Calculated properties

crystal  space group  functional  real part ε1 of the complex permittivity for 633 nm light  imaginary part of the relative permittivity at 633 nm
Y5SbTe5  C2/m, no. 12  r2SCAN+rVV10  6.8  2.8
TiV2Co  Immm  r²SCAN  1.7  31
Hf2Pd5Pt  Pbam, no. 55  r²SCAN  35  29
TiFe2Co5  I4/mmm  r²SCAN  9.6  26